{"formula": "HfO₂", "sg": "Pca2₁, no. 29", "case": "hafnium-site silicon adjacent to hafnium-site titanium, charge +1, spin 1/2, about C1 symmetry, nucleus: Hf with 7 O at 2.08 to 2.25 Å, 3.64 Å from the atom with the most spin", "xc": "PBEsol on HSE06 geometries", "remark": "a lower, rearranged state exists; the electron may be partly the host's own; the isotropic part lacks core polarization", "¹⁷⁷Hf isotropic hyperfine parameter a_iso [MHz]": -8.31, "axial part (A∥ − A_iso)/2 of the ¹⁷⁷Hf hyperfine tensor [MHz]": 0.15}
{"formula": "HfZrO4", "sg": "Pc", "case": "Ta on Hf's site next to a vacancy of O, polar orthorhombic phase, Hf and Zr in alternate (001) planes, charge 0, spin 1/2, on the O site with 2 Hf and 2 Zr at a mean 2.19 Å, about C1 symmetry, nucleus: Hf with 6 O at 2.02 to 2.23 Å, 3.52 Å from the atom with the most spin", "xc": "r2SCAN on HSE06 geometries", "remark": "hardly checked against measurements for such a metal; the isotropic part lacks core polarization", "¹⁷⁷Hf isotropic hyperfine parameter a_iso [MHz]": -4.61, "axial part (A∥ − A_iso)/2 of the ¹⁷⁷Hf hyperfine tensor [MHz]": 0.62}
{"formula": "hafnon (HfSiO₄)", "case": "oxygen-site fluorine adjacent to an oxygen-site vacancy, charge 0, spin 1/2, about Cs symmetry, nucleus: Hf with 6 O at 2.09 to 2.26 Å and 1 F at 2.27 Å, 3.05 Å from the atom with the most spin", "xc": "r2SCAN on HSE06 geometries", "remark": "hardly checked against measurements for such a metal; this charge is never the stable one; the orbital term is left out, and may be large; the isotropic part lacks core polarization", "¹⁷⁷Hf isotropic hyperfine parameter a_iso [MHz]": 125, "axial part (A∥ − A_iso)/2 of the ¹⁷⁷Hf hyperfine tensor [MHz]": 7.99}